Relaxed structures from a DFT study of the etch step *TiF + *O + HF(g) + HF(g) → *TiF-F + *O-H + HF(g), where F is shared with Ti (HF splitting its H-F bond over TiF and O, with a second HF as the proton's relay) on fluorinated anatase TiO2(101), with 5.2 terminal F and 5.2 bridging F per nm²

They can include metastable forms, forms that only their symmetry keeps from distorting, and reference structures, such as a clean host or a free molecule. Many lattices were held, and may come from another functional. Learned potentials proposed many of the starting structures, and made any amorphous part.

A slab (26 F, 2 H, 84 O and 48 Ti atoms), relaxed in r2SCAN+rVV10 with the first 42 atoms held:
160
Lattice="11.3252 0 0 0 10.2475 0 0 0 30" pbc="T T F"
F 3.767 3.546 6.002
F 7.538 3.544 6.002
F 11.314 3.545 6
F 1.879 8.669 6.002
F 5.65 8.667 6.001
F 9.429 8.669 6.001
F 3.764 1.224 7.089
F 7.542 1.224 7.09
F 11.317 1.224 7.089
F 1.877 6.347 7.089
F 5.652 6.347 7.089
F 9.429 6.348 7.089
Ti 3.766 3.128 7.697
Ti 7.542 3.128 7.697
Ti 11.317 3.127 7.695
Ti 1.878 8.25 7.697
Ti 5.652 8.25 7.697
Ti 9.428 8.251 7.696
O 1.878 3.411 7.979
O 5.653 3.412 7.982
O 9.428 3.411 7.98
O 3.765 8.535 7.982
O 7.541 8.535 7.98
O 11.316 8.536 7.98
O 3.765 4.921 8.495
O 7.541 4.921 8.493
O 11.316 4.92 8.493
O 1.878 10.044 8.495
O 5.653 10.044 8.493
O 9.428 10.045 8.494
Ti 3.766 0.142 8.724
Ti 7.541 0.141 8.724
Ti 11.317 0.142 8.724
Ti 1.879 5.265 8.725
Ti 5.654 5.265 8.725
Ti 9.43 5.266 8.725
O 3.767 1.957 9.402
O 7.542 1.957 9.403
O 11.316 1.958 9.403
O 1.879 7.081 9.402
O 5.655 7.081 9.403
O 9.43 7.081 9.403
O 1.882 4.927 10.566
O 5.657 4.925 10.568
O 9.43 4.927 10.567
O 7.538 10.049 10.568
O 11.314 10.049 10.567
O 3.763 10.05 10.571
Ti 3.768 1.67 11.265
Ti 7.543 1.671 11.264
Ti 11.318 1.676 11.264
Ti 1.877 6.808 11.265
Ti 5.648 6.805 11.262
Ti 9.425 6.806 11.264
O 1.882 2.019 11.469
O 5.657 2.02 11.467
O 9.429 2.019 11.471
O 3.763 7.15 11.468
O 7.535 7.146 11.466
O 11.313 7.148 11.467
O 3.771 3.509 12.021
O 7.542 3.507 12.029
O 11.319 3.51 12.022
O 1.875 8.636 12.032
O 5.648 8.632 12.034
O 9.425 8.635 12.026
Ti 1.883 3.856 12.214
Ti 5.656 3.851 12.218
Ti 9.43 3.857 12.216
Ti 3.762 8.984 12.241
Ti 7.535 8.977 12.23
Ti 11.312 8.982 12.225
O 3.783 0.593 12.915
O 7.537 0.584 12.911
O 11.32 0.59 12.905
O 1.87 5.719 12.901
O 5.636 5.712 12.902
O 9.411 5.72 12.904
O 1.898 3.563 14.084
O 5.658 3.558 14.104
O 9.441 3.566 14.09
O 3.75 8.687 14.11
O 7.537 8.671 14.098
O 11.305 8.682 14.1
Ti 3.774 0.289 14.792
Ti 7.55 0.273 14.78
Ti 11.323 0.293 14.778
Ti 1.869 5.438 14.768
Ti 5.63 5.425 14.761
Ti 9.413 5.43 14.77
O 5.663 0.639 15.001
O 9.432 0.638 14.969
O 1.887 0.656 14.962
O 3.748 5.77 14.985
O 7.523 5.762 14.973
O 11.298 5.797 14.955
O 7.549 2.127 15.517
O 11.318 2.125 15.542
O 5.635 7.26 15.505
O 3.782 2.128 15.574
O 1.875 7.25 15.588
O 9.402 7.244 15.588
Ti 1.885 2.477 15.725
Ti 5.676 2.466 15.749
Ti 9.431 2.466 15.729
Ti 3.758 7.6 15.796
Ti 7.512 7.577 15.773
Ti 11.298 7.601 15.764
O 1.799 4.36 16.392
O 5.617 4.373 16.436
O 9.399 4.351 16.417
O 7.565 9.449 16.429
O 0.008 9.494 16.425
O 3.763 9.481 16.441
O 1.894 2.239 17.601
O 5.766 2.234 17.645
O 9.405 2.204 17.599
O 7.383 7.278 17.638
O 11.295 7.354 17.614
O 3.872 7.334 17.651
Ti 5.587 3.984 18.23
Ti 9.398 4.015 18.237
Ti 1.852 4.064 18.223
O 3.716 4.599 18.325
Ti 0.011 9.217 18.271
Ti 7.511 9.208 18.281
Ti 3.844 9.27 18.305
O 7.468 4.41 18.525
O 11.284 4.397 18.481
O 1.892 9.54 18.52
O 5.679 9.55 18.537
O 9.447 9.509 18.516
O 9.405 5.912 18.921
O 7.566 0.726 19.012
O 3.786 0.791 19.036
O 11.323 0.806 19.017
O 1.8 5.944 19.021
Ti 9.456 1.039 19.349
Ti 1.936 1.073 19.319
Ti 7.62 6.211 19.315
Ti 11.263 6.205 19.303
Ti 3.603 6.257 19.321
Ti 5.764 1.162 19.639
O 5.617 5.732 19.572
F 4.878 2.947 19.764
F 1.929 3.019 19.873
F 9.442 2.962 19.896
F 3.731 8.138 19.924
F 7.571 8.11 19.907
F 11.322 8.096 19.909
H 5.633 5.32 20.492
F 6.831 2.218 20.757
F 5.395 0.168 21.021
F 9.454 0.613 21.035
F 1.878 0.703 21.021
F 3.501 5.812 21.018
F 11.187 5.771 20.99
F 7.839 5.878 21.019
H 6.247 3.507 21.519
F 5.847 4.331 21.785

A slab (26 F, 2 H, 84 O and 48 Ti atoms), relaxed in r2SCAN+rVV10 with the first 42 atoms held:
160
Lattice="11.3252 0 0 0 10.2475 0 0 0 30" pbc="T T F"
F 3.767 3.546 6.002
F 7.538 3.544 6.002
F 11.314 3.545 6
F 1.879 8.669 6.002
F 5.65 8.667 6.001
F 9.429 8.669 6.001
F 3.764 1.224 7.089
F 7.542 1.224 7.09
F 11.317 1.224 7.089
F 1.877 6.347 7.089
F 5.652 6.347 7.089
F 9.429 6.348 7.089
Ti 3.766 3.128 7.697
Ti 7.542 3.128 7.697
Ti 11.317 3.127 7.695
Ti 1.878 8.25 7.697
Ti 5.652 8.25 7.697
Ti 9.428 8.251 7.696
O 1.878 3.411 7.979
O 5.653 3.412 7.982
O 9.428 3.411 7.98
O 3.765 8.535 7.982
O 7.541 8.535 7.98
O 11.316 8.536 7.98
O 3.765 4.921 8.495
O 7.541 4.921 8.493
O 11.316 4.92 8.493
O 1.878 10.044 8.495
O 5.653 10.044 8.493
O 9.428 10.045 8.494
Ti 3.766 0.142 8.724
Ti 7.541 0.141 8.724
Ti 11.317 0.142 8.724
Ti 1.879 5.265 8.725
Ti 5.654 5.265 8.725
Ti 9.43 5.266 8.725
O 3.767 1.957 9.402
O 7.542 1.957 9.403
O 11.316 1.958 9.403
O 1.879 7.081 9.402
O 5.655 7.081 9.403
O 9.43 7.081 9.403
O 1.88 4.926 10.564
O 5.654 4.926 10.572
O 9.427 4.926 10.564
O 3.769 10.048 10.569
O 7.537 10.047 10.568
O 11.315 10.048 10.566
Ti 3.772 1.672 11.265
Ti 7.534 1.672 11.265
Ti 11.316 1.678 11.264
Ti 1.88 6.805 11.264
Ti 5.653 6.799 11.274
Ti 9.426 6.806 11.264
O 1.881 2.019 11.467
O 5.653 2.019 11.47
O 9.425 2.019 11.467
O 3.767 7.147 11.467
O 7.538 7.147 11.466
O 11.316 7.145 11.469
O 3.771 3.509 12.023
O 7.535 3.508 12.024
O 11.316 3.51 12.017
O 1.879 8.635 12.027
O 5.653 8.631 12.037
O 9.427 8.635 12.027
Ti 1.882 3.852 12.21
Ti 5.653 3.871 12.221
Ti 9.424 3.852 12.208
Ti 3.767 8.981 12.232
Ti 7.539 8.981 12.229
Ti 11.316 8.981 12.22
O 3.771 0.586 12.912
O 7.533 0.584 12.91
O 11.316 0.59 12.903
O 1.89 5.716 12.899
O 5.65 5.707 12.922
O 9.412 5.717 12.898
O 1.886 3.556 14.08
O 5.654 3.553 14.108
O 9.424 3.558 14.077
O 3.761 8.675 14.106
O 7.542 8.673 14.105
O 11.315 8.679 14.094
Ti 3.773 0.282 14.785
Ti 7.532 0.282 14.784
Ti 11.315 0.289 14.774
Ti 1.876 5.429 14.764
Ti 5.648 5.39 14.817
Ti 9.423 5.431 14.762
O 11.312 5.807 14.927
O 1.88 0.642 14.966
O 5.652 0.63 14.987
O 9.425 0.64 14.963
O 3.761 5.753 14.997
O 7.537 5.753 14.998
O 3.772 2.125 15.541
O 7.536 2.128 15.518
O 5.649 7.247 15.514
O 11.315 2.115 15.552
O 1.888 7.244 15.582
O 9.411 7.244 15.585
Ti 1.88 2.466 15.719
Ti 5.655 2.487 15.74
Ti 9.424 2.465 15.714
Ti 3.774 7.588 15.771
Ti 7.524 7.59 15.766
Ti 11.313 7.596 15.752
O 1.8 4.349 16.385
O 9.491 4.347 16.382
O 3.756 9.468 16.44
O 7.539 9.471 16.44
O 11.308 9.486 16.418
O 5.638 4.32 16.475
O 1.938 2.226 17.598
O 5.694 2.166 17.625
O 9.358 2.221 17.593
O 3.887 7.317 17.643
O 7.398 7.318 17.639
O 11.316 7.345 17.606
Ti 1.879 4.058 18.213
Ti 9.409 4.055 18.207
O 3.762 4.596 18.292
O 7.519 4.565 18.309
Ti 3.785 9.207 18.29
Ti 7.498 9.215 18.292
Ti 11.307 9.195 18.258
Ti 5.635 3.888 18.357
O 11.308 4.414 18.455
O 1.86 9.508 18.512
O 9.424 9.512 18.513
O 5.642 9.567 18.575
O 11.307 0.805 18.977
O 1.838 5.929 19.004
O 9.446 5.932 18.959
O 3.739 0.697 19.071
O 7.543 0.709 19.074
Ti 1.869 1.067 19.315
Ti 9.413 1.067 19.309
Ti 3.64 6.219 19.306
Ti 7.646 6.217 19.283
Ti 11.302 6.194 19.309
Ti 5.635 1.174 19.443
O 5.647 5.68 19.597
F 4.538 2.849 19.701
F 6.73 2.864 19.841
F 1.832 3.002 19.865
F 9.449 3.006 19.862
F 3.735 8.102 19.927
F 7.546 8.101 19.92
F 11.298 8.088 19.907
H 5.647 5.355 20.543
F 1.822 0.691 21.015
F 9.465 0.704 21.013
F 11.278 5.747 20.994
F 3.516 5.776 21.006
F 7.823 5.784 20.984
F 5.636 0.735 21.129
H 6.24 3.592 21.447
F 5.752 4.287 21.843

A slab (26 F, 2 H, 84 O and 48 Ti atoms), relaxed in r2SCAN+rVV10 with the first 42 atoms held:
160
Lattice="11.3252 0 0 0 10.2475 0 0 0 30" pbc="T T F"
F 3.767 3.546 6.002
F 7.538 3.544 6.002
F 11.314 3.545 6
F 1.879 8.669 6.002
F 5.65 8.667 6.001
F 9.429 8.669 6.001
F 3.764 1.224 7.089
F 7.542 1.224 7.09
F 11.317 1.224 7.089
F 1.877 6.347 7.089
F 5.652 6.347 7.089
F 9.429 6.348 7.089
Ti 3.766 3.128 7.697
Ti 7.542 3.128 7.697
Ti 11.317 3.127 7.695
Ti 1.878 8.25 7.697
Ti 5.652 8.25 7.697
Ti 9.428 8.251 7.696
O 1.878 3.411 7.979
O 5.653 3.412 7.982
O 9.428 3.411 7.98
O 3.765 8.535 7.982
O 7.541 8.535 7.98
O 11.316 8.536 7.98
O 3.765 4.921 8.495
O 7.541 4.921 8.493
O 11.316 4.92 8.493
O 1.878 10.044 8.495
O 5.653 10.044 8.493
O 9.428 10.045 8.494
Ti 3.766 0.142 8.724
Ti 7.541 0.141 8.724
Ti 11.317 0.142 8.724
Ti 1.879 5.265 8.725
Ti 5.654 5.265 8.725
Ti 9.43 5.266 8.725
O 3.767 1.957 9.402
O 7.542 1.957 9.403
O 11.316 1.958 9.403
O 1.879 7.081 9.402
O 5.655 7.081 9.403
O 9.43 7.081 9.403
O 1.878 4.925 10.567
O 5.654 4.926 10.568
O 9.428 4.925 10.569
O 3.767 10.049 10.567
O 7.541 10.048 10.567
O 11.316 10.049 10.567
Ti 3.766 1.675 11.263
Ti 7.541 1.677 11.264
Ti 11.315 1.675 11.263
Ti 1.878 6.799 11.265
Ti 5.653 6.798 11.263
Ti 9.428 6.798 11.264
O 1.878 2.018 11.469
O 5.655 2.017 11.47
O 9.428 2.018 11.471
O 3.766 7.141 11.47
O 7.541 7.141 11.468
O 11.316 7.141 11.47
O 3.767 3.509 12.022
O 7.542 3.508 12.026
O 11.316 3.509 12.024
O 1.879 8.633 12.023
O 5.654 8.632 12.023
O 9.428 8.632 12.023
Ti 1.879 3.853 12.22
Ti 5.654 3.852 12.227
Ti 9.43 3.853 12.226
Ti 3.766 8.978 12.222
Ti 7.54 8.978 12.217
Ti 11.315 8.977 12.222
O 3.767 0.588 12.907
O 7.541 0.584 12.908
O 11.315 0.588 12.908
O 1.878 5.712 12.906
O 5.655 5.712 12.91
O 9.426 5.712 12.91
O 1.879 3.552 14.092
O 5.651 3.554 14.097
O 9.43 3.555 14.098
O 3.766 8.677 14.093
O 7.541 8.672 14.095
O 11.314 8.677 14.094
Ti 3.766 0.285 14.774
Ti 7.54 0.285 14.775
Ti 11.314 0.285 14.773
Ti 1.877 5.412 14.774
Ti 5.651 5.404 14.774
Ti 9.429 5.404 14.776
O 1.878 0.637 14.974
O 5.654 0.627 14.98
O 9.428 0.628 14.981
O 3.767 5.755 14.979
O 7.541 5.756 14.982
O 11.314 5.755 14.978
O 3.768 2.119 15.547
O 7.541 2.119 15.522
O 11.313 2.119 15.545
O 1.878 7.243 15.537
O 5.655 7.243 15.54
O 9.427 7.243 15.54
Ti 1.878 2.459 15.744
Ti 7.542 7.584 15.737
Ti 5.656 2.449 15.763
Ti 9.426 2.451 15.76
Ti 3.769 7.582 15.752
Ti 11.317 7.582 15.753
O 1.875 4.347 16.423
O 5.659 4.34 16.436
O 9.422 4.342 16.439
O 3.764 9.467 16.426
O 7.541 9.464 16.434
O 11.32 9.468 16.428
O 1.875 2.197 17.605
O 5.688 2.181 17.615
O 9.394 2.181 17.614
O 3.77 7.316 17.606
O 7.539 7.305 17.618
O 11.31 7.315 17.61
Ti 1.876 4.035 18.254
Ti 5.644 4.015 18.26
Ti 9.434 4.01 18.264
Ti 3.771 9.175 18.261
Ti 7.541 9.169 18.269
Ti 11.312 9.171 18.262
O 3.76 4.379 18.484
O 11.317 4.381 18.488
O 1.879 9.491 18.511
O 5.658 9.503 18.511
O 9.425 9.503 18.506
O 7.541 4.337 18.555
O 3.766 0.766 19.001
O 11.317 0.762 19.013
O 1.878 5.883 19.041
O 5.66 5.87 19.016
O 9.418 5.87 19.035
O 7.54 0.738 19.1
Ti 1.881 1.037 19.318
Ti 3.764 6.165 19.309
Ti 7.541 6.168 19.269
Ti 11.314 6.164 19.318
Ti 5.657 1.026 19.396
Ti 9.431 1.025 19.392
F 1.877 2.944 19.902
F 5.513 2.923 19.916
F 9.563 2.916 19.913
F 3.772 8.069 19.9
F 7.545 8.062 19.903
F 11.308 8.068 19.904
F 5.49 0.473 21.032
F 9.552 0.479 21.033
F 1.887 0.615 21.009
F 3.806 5.741 21.003
F 11.302 5.737 21.009
F 7.503 5.785 21.029
F 7.531 2.22 21.527
H 7.086 2.887 22.031
H 6.772 4.887 22.165
F 6.415 4.178 22.676

A slab (26 F, 2 H, 84 O and 48 Ti atoms), relaxed in r2SCAN+rVV10 with the first 42 atoms held:
160
Lattice="11.3252 0 0 0 10.2475 0 0 0 30" pbc="T T F"
F 3.767 3.546 6.002
F 7.538 3.544 6.002
F 11.314 3.545 6
F 1.879 8.669 6.002
F 5.65 8.667 6.001
F 9.429 8.669 6.001
F 3.764 1.224 7.089
F 7.542 1.224 7.09
F 11.317 1.224 7.089
F 1.877 6.347 7.089
F 5.652 6.347 7.089
F 9.429 6.348 7.089
Ti 3.766 3.128 7.697
Ti 7.542 3.128 7.697
Ti 11.317 3.127 7.695
Ti 1.878 8.25 7.697
Ti 5.652 8.25 7.697
Ti 9.428 8.251 7.696
O 1.878 3.411 7.979
O 5.653 3.412 7.982
O 9.428 3.411 7.98
O 3.765 8.535 7.982
O 7.541 8.535 7.98
O 11.316 8.536 7.98
O 3.765 4.921 8.495
O 7.541 4.921 8.493
O 11.316 4.92 8.493
O 1.878 10.044 8.495
O 5.653 10.044 8.493
O 9.428 10.045 8.494
Ti 3.766 0.142 8.724
Ti 7.541 0.141 8.724
Ti 11.317 0.142 8.724
Ti 1.879 5.265 8.725
Ti 5.654 5.265 8.725
Ti 9.43 5.266 8.725
O 3.767 1.957 9.402
O 7.542 1.957 9.403
O 11.316 1.958 9.403
O 1.879 7.081 9.402
O 5.655 7.081 9.403
O 9.43 7.081 9.403
O 1.877 4.925 10.567
O 5.654 4.926 10.567
O 9.428 4.925 10.568
O 3.766 10.048 10.568
O 7.54 10.048 10.567
O 11.315 10.049 10.568
Ti 3.766 1.676 11.265
Ti 7.542 1.674 11.264
Ti 11.314 1.675 11.264
Ti 1.877 6.8 11.265
Ti 5.653 6.8 11.263
Ti 9.428 6.798 11.265
O 1.878 2.017 11.469
O 5.653 2.017 11.47
O 9.428 2.018 11.471
O 3.766 7.144 11.468
O 7.541 7.143 11.467
O 11.316 7.143 11.469
O 3.765 3.508 12.02
O 7.541 3.508 12.025
O 11.315 3.508 12.023
O 1.878 8.633 12.026
O 5.653 8.632 12.027
O 9.428 8.632 12.026
Ti 1.877 3.852 12.22
Ti 5.654 3.852 12.222
Ti 9.428 3.855 12.226
Ti 3.765 8.979 12.22
Ti 7.541 8.977 12.224
Ti 11.315 8.978 12.225
O 3.764 0.587 12.91
O 7.54 0.585 12.908
O 11.314 0.588 12.909
O 1.877 5.712 12.906
O 5.654 5.713 12.906
O 9.425 5.712 12.909
O 1.879 3.552 14.091
O 5.648 3.555 14.091
O 9.43 3.557 14.098
O 3.764 8.676 14.097
O 7.542 8.675 14.098
O 11.315 8.677 14.097
Ti 3.763 0.286 14.779
Ti 7.541 0.281 14.776
Ti 11.311 0.284 14.777
Ti 1.874 5.411 14.773
Ti 5.653 5.41 14.77
Ti 9.426 5.406 14.778
O 1.875 0.633 14.979
O 5.651 0.628 14.979
O 9.426 0.627 14.984
O 3.765 5.757 14.976
O 7.54 5.759 14.979
O 11.312 5.759 14.976
O 3.765 2.118 15.546
O 7.54 2.122 15.517
O 11.311 2.119 15.541
O 1.877 7.242 15.543
O 5.652 7.243 15.542
O 9.426 7.244 15.546
Ti 1.873 2.459 15.744
Ti 5.656 2.45 15.749
Ti 3.766 7.582 15.741
Ti 9.423 2.455 15.759
Ti 7.541 7.583 15.758
Ti 11.313 7.582 15.756
O 1.864 4.346 16.42
O 5.66 4.342 16.423
O 9.421 4.344 16.439
O 3.761 9.464 16.434
O 7.533 9.47 16.438
O 11.313 9.468 16.434
O 1.867 2.197 17.608
O 5.691 2.184 17.602
O 9.396 2.183 17.612
O 3.767 7.307 17.612
O 7.541 7.314 17.619
O 11.312 7.314 17.616
Ti 5.654 4.027 18.246
Ti 1.868 4.036 18.252
Ti 9.425 4.019 18.27
Ti 3.762 9.17 18.269
Ti 7.536 9.159 18.271
Ti 11.305 9.166 18.267
O 3.754 4.402 18.446
O 11.316 4.384 18.491
O 1.871 9.486 18.518
O 5.649 9.494 18.524
O 9.419 9.499 18.517
O 7.536 4.332 18.554
O 3.758 0.755 19.005
O 11.311 0.757 19.032
O 5.657 5.873 19.01
O 9.417 5.868 19.048
O 7.532 0.754 19.078
O 1.879 5.882 19.056
Ti 1.871 1.038 19.322
Ti 3.761 6.166 19.269
Ti 7.536 6.153 19.338
Ti 11.305 6.164 19.329
Ti 5.65 1.037 19.359
Ti 9.418 1.035 19.373
F 1.896 2.949 19.901
F 5.442 2.938 19.879
F 9.555 2.924 19.906
F 3.759 8.05 19.91
F 7.537 8.061 19.915
F 11.298 8.067 19.912
F 1.885 0.622 21.014
F 5.572 0.577 21.032
F 9.457 0.559 21.042
F 3.856 5.676 20.997
F 11.32 5.739 21.019
F 7.49 5.765 21.036
F 7.446 2.793 21.571
H 6.734 3.291 21.928
H 4.851 4.724 21.999
F 5.403 4.164 22.512

A slab (26 F, 2 H, 84 O and 48 Ti atoms), relaxed in r2SCAN+rVV10 with the first 42 atoms held:
160
Lattice="11.3252 0 0 0 10.2475 0 0 0 30" pbc="T T F"
F 3.767 3.546 6.002
F 7.538 3.544 6.002
F 11.314 3.545 6
F 1.879 8.669 6.002
F 5.65 8.667 6.001
F 9.429 8.669 6.001
F 3.764 1.224 7.089
F 7.542 1.224 7.09
F 11.317 1.224 7.089
F 1.877 6.347 7.089
F 5.652 6.347 7.089
F 9.429 6.348 7.089
Ti 3.766 3.128 7.697
Ti 7.542 3.128 7.697
Ti 11.317 3.127 7.695
Ti 1.878 8.25 7.697
Ti 5.652 8.25 7.697
Ti 9.428 8.251 7.696
O 1.878 3.411 7.979
O 5.653 3.412 7.982
O 9.428 3.411 7.98
O 3.765 8.535 7.982
O 7.541 8.535 7.98
O 11.316 8.536 7.98
O 3.765 4.921 8.495
O 7.541 4.921 8.493
O 11.316 4.92 8.493
O 1.878 10.044 8.495
O 5.653 10.044 8.493
O 9.428 10.045 8.494
Ti 3.766 0.142 8.724
Ti 7.541 0.141 8.724
Ti 11.317 0.142 8.724
Ti 1.879 5.265 8.725
Ti 5.654 5.265 8.725
Ti 9.43 5.266 8.725
O 3.767 1.957 9.402
O 7.542 1.957 9.403
O 11.316 1.958 9.403
O 1.879 7.081 9.402
O 5.655 7.081 9.403
O 9.43 7.081 9.403
O 1.879 4.925 10.568
O 5.654 4.925 10.568
O 9.428 4.924 10.568
O 3.766 10.049 10.567
O 7.541 10.049 10.568
O 11.316 10.049 10.567
Ti 3.767 1.674 11.264
Ti 7.54 1.675 11.264
Ti 11.317 1.675 11.264
Ti 1.879 6.798 11.265
Ti 5.653 6.798 11.264
Ti 9.427 6.8 11.263
O 1.879 2.018 11.469
O 5.654 2.017 11.47
O 9.429 2.017 11.469
O 3.766 7.141 11.469
O 7.541 7.141 11.47
O 11.316 7.141 11.47
O 3.767 3.508 12.025
O 7.542 3.508 12.024
O 11.317 3.509 12.023
O 1.878 8.633 12.023
O 5.654 8.632 12.023
O 9.428 8.631 12.023
Ti 1.88 3.853 12.223
Ti 5.655 3.854 12.225
Ti 9.43 3.85 12.22
Ti 3.765 8.977 12.224
Ti 7.54 8.978 12.223
Ti 11.316 8.976 12.22
O 3.768 0.587 12.908
O 7.543 0.587 12.909
O 11.316 0.588 12.908
O 1.879 5.711 12.908
O 5.652 5.711 12.909
O 9.427 5.71 12.907
O 9.43 3.55 14.096
O 1.877 3.552 14.094
O 5.657 3.554 14.097
O 3.766 8.675 14.094
O 7.54 8.676 14.096
O 11.315 8.677 14.093
Ti 3.767 0.281 14.774
Ti 7.54 0.283 14.777
Ti 11.318 0.283 14.774
Ti 1.878 5.407 14.775
Ti 5.651 5.405 14.777
Ti 9.427 5.411 14.769
O 1.879 0.63 14.978
O 5.656 0.629 14.98
O 9.429 0.632 14.981
O 3.765 5.754 14.979
O 7.54 5.752 14.981
O 11.315 5.754 14.976
O 3.767 2.119 15.533
O 7.543 2.118 15.542
O 11.316 2.118 15.544
O 1.878 7.243 15.536
O 5.653 7.243 15.536
O 9.428 7.241 15.536
Ti 9.43 2.454 15.747
Ti 11.318 7.58 15.748
Ti 1.881 2.455 15.752
Ti 5.653 2.456 15.758
Ti 3.768 7.577 15.756
Ti 7.541 7.577 15.75
O 1.88 4.342 16.431
O 5.646 4.345 16.439
O 9.426 4.344 16.426
O 3.768 9.464 16.43
O 7.548 9.463 16.434
O 11.316 9.466 16.429
O 1.889 2.185 17.608
O 5.651 2.185 17.609
O 9.429 2.195 17.623
O 3.77 7.306 17.612
O 7.529 7.304 17.612
O 11.315 7.311 17.605
Ti 9.427 4.047 18.249
Ti 1.88 4.029 18.263
Ti 5.646 4.025 18.271
Ti 7.535 9.144 18.263
Ti 0.002 9.151 18.26
Ti 3.771 9.15 18.262
O 3.765 4.361 18.53
O 7.534 4.364 18.511
O 11.314 4.35 18.514
O 1.883 9.48 18.51
O 5.657 9.478 18.51
O 9.43 9.479 18.519
O 3.77 0.746 19.033
O 7.542 0.744 19.034
O 11.323 0.752 19.01
O 1.869 5.877 19.01
O 9.43 5.883 18.996
O 5.651 5.865 19.087
Ti 1.885 1.029 19.329
Ti 5.658 1.022 19.346
Ti 9.433 1.018 19.298
Ti 7.535 6.15 19.336
Ti 11.314 6.151 19.32
Ti 3.756 6.155 19.353
F 1.872 2.928 19.91
F 5.659 2.912 19.901
F 9.399 2.962 19.934
F 7.539 8.046 19.917
F 3.775 8.066 19.91
F 11.321 8.052 19.907
F 1.868 0.591 21.014
F 5.649 0.572 21.025
F 9.463 0.653 21.005
F 7.659 5.686 21.015
F 11.286 5.713 21.008
F 3.646 5.777 21.036
H 8.41 3.094 21.559
F 7.676 2.767 22.029
H 6.277 3.749 22.299
F 5.488 4.247 22.324

A slab (26 F, 2 H, 84 O and 48 Ti atoms), relaxed in r2SCAN+rVV10 with the first 42 atoms held:
160
Lattice="11.3252 0 0 0 10.2475 0 0 0 30" pbc="T T F"
F 3.767 3.546 6.002
F 7.538 3.544 6.002
F 11.314 3.545 6
F 1.879 8.669 6.002
F 5.65 8.667 6.001
F 9.429 8.669 6.001
F 3.764 1.224 7.089
F 7.542 1.224 7.09
F 11.317 1.224 7.089
F 1.877 6.347 7.089
F 5.652 6.347 7.089
F 9.429 6.348 7.089
Ti 3.766 3.128 7.697
Ti 7.542 3.128 7.697
Ti 11.317 3.127 7.695
Ti 1.878 8.25 7.697
Ti 5.652 8.25 7.697
Ti 9.428 8.251 7.696
O 1.878 3.411 7.979
O 5.653 3.412 7.982
O 9.428 3.411 7.98
O 3.765 8.535 7.982
O 7.541 8.535 7.98
O 11.316 8.536 7.98
O 3.765 4.921 8.495
O 7.541 4.921 8.493
O 11.316 4.92 8.493
O 1.878 10.044 8.495
O 5.653 10.044 8.493
O 9.428 10.045 8.494
Ti 3.766 0.142 8.724
Ti 7.541 0.141 8.724
Ti 11.317 0.142 8.724
Ti 1.879 5.265 8.725
Ti 5.654 5.265 8.725
Ti 9.43 5.266 8.725
O 3.767 1.957 9.402
O 7.542 1.957 9.403
O 11.316 1.958 9.403
O 1.879 7.081 9.402
O 5.655 7.081 9.403
O 9.43 7.081 9.403
O 1.877 4.925 10.567
O 5.654 4.926 10.567
O 9.428 4.925 10.568
O 3.766 10.049 10.568
O 7.54 10.048 10.567
O 11.315 10.049 10.568
Ti 3.766 1.676 11.265
Ti 7.542 1.675 11.264
Ti 11.315 1.675 11.264
Ti 1.877 6.8 11.265
Ti 5.653 6.8 11.264
Ti 9.427 6.799 11.265
O 1.878 2.017 11.469
O 5.654 2.017 11.47
O 9.428 2.017 11.471
O 3.766 7.143 11.469
O 7.541 7.143 11.468
O 11.316 7.143 11.47
O 3.765 3.509 12.02
O 7.542 3.508 12.024
O 11.315 3.509 12.024
O 1.878 8.633 12.026
O 5.653 8.633 12.026
O 9.428 8.632 12.026
Ti 1.877 3.853 12.22
Ti 5.654 3.852 12.222
Ti 9.429 3.855 12.226
Ti 3.765 8.979 12.22
Ti 7.54 8.978 12.224
Ti 11.315 8.978 12.225
O 3.764 0.588 12.91
O 7.541 0.586 12.908
O 11.315 0.588 12.91
O 1.877 5.712 12.906
O 5.654 5.713 12.906
O 9.426 5.713 12.909
O 1.879 3.552 14.092
O 5.649 3.555 14.09
O 9.43 3.557 14.097
O 3.764 8.676 14.097
O 7.541 8.675 14.097
O 11.315 8.677 14.097
Ti 3.764 0.286 14.778
Ti 7.542 0.282 14.775
Ti 11.312 0.283 14.777
Ti 1.874 5.411 14.774
Ti 5.654 5.409 14.77
Ti 9.426 5.407 14.777
O 1.876 0.632 14.982
O 5.651 0.627 14.978
O 9.428 0.627 14.983
O 3.765 5.757 14.977
O 7.54 5.759 14.98
O 11.312 5.758 14.977
O 3.765 2.118 15.544
O 7.541 2.121 15.515
O 11.312 2.12 15.541
O 1.877 7.242 15.541
O 5.651 7.243 15.542
O 9.426 7.245 15.544
Ti 5.657 2.45 15.748
Ti 1.874 2.459 15.744
Ti 3.766 7.582 15.74
Ti 9.424 2.455 15.757
Ti 7.541 7.583 15.755
Ti 11.313 7.581 15.757
O 1.865 4.346 16.421
O 5.661 4.341 16.422
O 9.421 4.344 16.438
O 3.764 9.463 16.433
O 7.536 9.471 16.436
O 11.313 9.467 16.435
O 1.868 2.197 17.609
O 5.69 2.183 17.601
O 9.397 2.184 17.61
O 3.763 7.306 17.611
O 7.542 7.316 17.617
O 11.313 7.312 17.616
Ti 5.655 4.029 18.246
Ti 1.868 4.035 18.253
Ti 9.424 4.018 18.268
Ti 3.764 9.17 18.268
Ti 7.54 9.159 18.269
Ti 11.306 9.163 18.268
O 3.754 4.401 18.449
O 11.317 4.387 18.489
O 1.873 9.486 18.517
O 5.652 9.495 18.521
O 9.421 9.497 18.518
O 7.537 4.33 18.554
O 3.759 0.753 19.007
O 11.312 0.754 19.032
O 5.658 5.874 18.999
O 9.416 5.868 19.048
O 7.536 0.755 19.075
O 1.881 5.881 19.067
Ti 1.872 1.036 19.323
Ti 3.76 6.167 19.269
Ti 7.535 6.154 19.335
Ti 11.303 6.161 19.333
Ti 5.654 1.037 19.353
Ti 9.421 1.035 19.374
F 1.894 2.947 19.902
F 5.448 2.939 19.877
F 9.564 2.923 19.904
F 3.762 8.052 19.909
F 7.54 8.062 19.912
F 11.303 8.063 19.915
F 1.885 0.619 21.014
F 5.584 0.587 21.03
F 9.455 0.561 21.043
F 3.872 5.682 20.997
F 11.308 5.727 21.021
F 7.477 5.769 21.033
F 7.465 2.852 21.562
H 6.743 3.325 21.934
H 4.858 4.728 22.002
F 5.39 4.152 22.519
